| compound | case | theory | remark | ¹¹⁵In isotropic hyperfine coupling constant [MHz] | principal ¹¹⁵In hyperfine coupling constant of least magnitude [MHz] | middle eigenvalue of the In-115 hyperfine matrix (ordered by magnitude) [MHz] | ¹¹⁵In hyperfine interaction along the principal axis of strongest coupling [MHz] |
|---|---|---|---|---|---|---|---|
| melt-quenched amorphous InGaZnO$_{4}$ (quench rate 270 K/ps) | In atom (neighbours O at 2.03, 2.18, 2.19, 2.20, 2.23 and 2.28 Å; nearest metal Ga at 3.11 Å; 4.41 Å from the defect) at an O vacancy with one H 3.7 Å away (charge 0; as H on metal; the missing O was bonded to 2 In and 1 Ga; the metals nearest to the vacant site are In at 2.0 Å, Zn at 2.2 Å, Zn at 2.6 Å, Zn at 2.7 Å and Ga at 2.9 Å) | LAK on r2SCAN geometries | not checked against measurements; a learned potential made the glass; it may ionize in a larger cell; the isotropic part lacks core polarization | 97.0 | 94.0 | 94.0 | 103 |
| a-InGaO (In:Ga = 1:5) | In atom (neighbours O at 2.09, 2.12, 2.12, 2.20, 2.22 and 2.62 Å; nearest metal Ga at 2.93 Å; 3.94 Å from the defect) at an O vacancy with one H 3.3 Å away (charge 0; as H on metal; the missing O was bonded to 3 Ga; the metals nearest to the vacant site are Ga at 1.4 Å, Ga at 1.8 Å, Ga at 2.2 Å, Ga at 3.2 Å and Ga at 3.6 Å) | r²SCAN | not checked against measurements; a learned potential made the glass; this method's Ga and In couplings were 30 to 70% too small in two measured radicals; the isotropic part lacks core polarization; this form is never the stable one in HSE06 | 40.8 | 40.4 | 40.6 | 41.3 |
| a-In–Ga–Zn–O with cation ratio In:Ga:Zn = 4:2:3 | In atom (neighbours O at 2.05, 2.06, 2.12, 2.22 and 2.22 Å; nearest metal Zn at 3.11 Å; 2.44 Å from the defect) at an O vacancy with one H 2.8 Å away (charge 0; as H on metal; the missing O was bonded to 2 In and 1 Ga; the metals nearest to the vacant site are Ga at 1.8 Å, Ga at 2.3 Å, In at 2.4 Å, Zn at 2.5 Å and In at 2.9 Å) | HSE06 on r2SCAN geometries | not checked against measurements; a learned potential made the glass; it may ionize in a larger cell; this method's Ga and In couplings were 30 to 70% too small in two measured radicals; the isotropic part lacks core polarization; this form is never the stable one in HSE06 | -30.0 | -25.6 | -31.4 | -33.1 |
| a-In–Ga–Zn–O with cation ratio In:Ga:Zn = 4:1:1 | In atom (neighbours O at 2.05, 2.09 and 2.14 Å; nearest metal Zn at 3.14 Å; 1.86 Å from the defect) with the most spin in its sphere at an O vacancy with one H 4.2 Å away (charge 0; as H on metal; the missing O was bonded to 1 In and 2 Ga; the metals nearest to the vacant site are In at 1.9 Å, Zn at 2.0 Å, In at 2.4 Å, In at 2.5 Å and Ga at 3.4 Å) | r²SCAN | not checked against measurements; a learned potential made the glass; the structure isn't a minimum in HSE06; this method's Ga and In couplings were 30 to 70% too small in two measured radicals; the isotropic part lacks core polarization; this form is never the stable one in HSE06 | 3457 | 3360 | 3367 | 3644 |
| a-In–Ga–Zn–O with cation ratio In:Ga:Zn = 2:3:1 | In atom (neighbours O at 2.13, 2.14, 2.17, 2.25 and 2.30 Å; H at 1.94 Å; nearest metal In at 3.16 Å; 1.94 Å from the defect) at an O vacancy holding one H (charge 0; as H on metal; the missing O was bonded to 3 In; nearest metals In at 2.0 Å, In at 2.1 Å, Ga at 2.4 Å, In at 2.6 Å and Ga at 3.1 Å) | HSE06 on r2SCAN geometries | not checked against measurements; a learned potential made the glass; it may ionize in a larger cell; this method's Ga and In couplings were 30 to 70% too small in two measured radicals; the isotropic part lacks core polarization; this form is never the stable one in HSE06 | 285 | 274 | 275 | 307 |
| a-In–Ga–Zn–O with cation ratio In:Ga:Zn = 1:3:6 | In atom (neighbours O at 2.03, 2.06, 2.10 and 2.13 Å; nearest metal Zn at 2.96 Å; 4.64 Å from the defect) at an O vacancy holding one H (charge 0; as H on metal; the missing O was bonded to 1 Ga and 3 Zn; nearest metals Zn at 1.6 Å, Ga at 1.8 Å, Zn at 2.2 Å, Zn at 2.7 Å and Zn at 3.5 Å) | HSE06 on r2SCAN geometries | not checked against measurements; a learned potential made the glass; this method's Ga and In couplings were 30 to 70% too small in two measured radicals; the isotropic part lacks core polarization; this form is never the stable one in HSE06 | 178 | 174 | 175 | 185 |
| a-InGaO (In:Ga = 2:1) | In atom (neighbours O at 2.12, 2.13, 2.20, 2.29, 2.31 and 2.46 Å; nearest metal Ga at 3.15 Å; 2.14 Å from the defect) at an O vacancy (charge +1; the missing O was bonded to 2 In and 1 Ga; nearest metals Ga at 1.8 Å, In at 2.1 Å, In at 2.3 Å, In at 3.2 Å and Ga at 3.3 Å) | HSE06 on r2SCAN geometries | not checked against measurements; a learned potential made the glass; the structure isn't a minimum in HSE06; it may ionize in a larger cell; this method's Ga and In couplings were 30 to 70% too small in two measured radicals; the isotropic part lacks core polarization; this form is never the stable one in HSE06 | 771 | 750 | 750 | 813 |
| a-In–Ga–Zn–O with cation ratio In:Ga:Zn = 2:1:3 | In atom (neighbours O at 2.06, 2.09, 2.16, 2.16 and 2.19 Å; nearest metal Zn at 2.99 Å; 4.42 Å from the defect) at an O vacancy with one H 3.0 Å away (charge 0; as H on metal; the missing O was bonded to 2 In and 2 Zn; the metals nearest to the vacant site are In at 1.8 Å, Zn at 2.1 Å, Zn at 2.1 Å, Zn at 2.5 Å and Zn at 3.4 Å) | LAK on r2SCAN geometries | not checked against measurements; a learned potential made the glass; the structure isn't a minimum in HSE06; the isotropic part lacks core polarization; this form is never the stable one in HSE06 | 78.3 | 75.3 | 75.8 | 83.8 |
| a-InZnO (In:Zn = 5:1) | In atom (neighbours O at 2.05, 2.18, 2.18, 2.18 and 2.41 Å; nearest metal Zn at 3.18 Å; 6.72 Å from the defect) at an O vacancy holding one H (charge 0; as H on metal; the missing O was bonded to 3 In; nearest metals In at 2.1 Å, In at 2.1 Å, In at 2.2 Å, In at 3.1 Å and Zn at 3.5 Å) | r²SCAN | not checked against measurements; a learned potential made the glass; the structure isn't a minimum in HSE06; it may ionize in a larger cell; this method's Ga and In couplings were 30 to 70% too small in two measured radicals; the isotropic part lacks core polarization; this form is never the stable one in HSE06 | 164 | 161 | 161 | 168 |
| a-InZnO (In:Zn = 1:1) | In atom (neighbours O at 2.12, 2.13, 2.18, 2.25, 2.35 and 2.46 Å; nearest metal Zn at 3.00 Å; 5.98 Å from the defect) at an O vacancy holding one H (charge 0; as H on metal; the missing O was bonded to 2 In and 1 Zn; nearest metals Zn at 1.9 Å, In at 2.1 Å, In at 2.9 Å, In at 3.2 Å and In at 3.4 Å) | LAK on r2SCAN geometries | not checked against measurements; a learned potential made the glass; it may ionize in a larger cell; the isotropic part lacks core polarization; this form is never the stable one in HSE06 | 65.0 | 65.0 | 65.0 | 66.0 |
| a-In–Ga–Zn–O with cation ratio In:Ga:Zn = 1:3:2 | In atom (neighbours O at 2.12, 2.14, 2.20, 2.20, 2.21 and 2.25 Å; nearest metal In at 3.19 Å; 5.07 Å from the defect) at an O vacancy with one H 4.2 Å away (charge 0; as H on metal; the missing O was bonded to 2 In and 1 Ga; the metals nearest to the vacant site are Ga at 1.9 Å, Zn at 1.9 Å, Zn at 2.3 Å, In at 3.1 Å and Ga at 3.8 Å) | LAK on r2SCAN geometries | not checked against measurements; a learned potential made the glass; the isotropic part lacks core polarization; this form is never the stable one in HSE06 | 74.9 | 72.0 | 72.2 | 80.3 |
| a-In–Ga–Zn–O with cation ratio In:Ga:Zn = 2:1:1 | In atom (neighbours O at 2.11, 2.12, 2.14, 2.16 and 2.36 Å; nearest metal Ga at 2.98 Å; 2.35 Å from the defect) at an O vacancy with one H 2.3 Å away (charge 0; as H on metal; the missing O was bonded to 4 In; the metals nearest to the vacant site are In at 1.9 Å, In at 2.3 Å, In at 2.6 Å, In at 2.8 Å and In at 3.5 Å) | r²SCAN | not checked against measurements; a learned potential made the glass; this method's Ga and In couplings were 30 to 70% too small in two measured radicals; the isotropic part lacks core polarization; this form is never the stable one in HSE06 | 220 | 207 | 209 | 245 |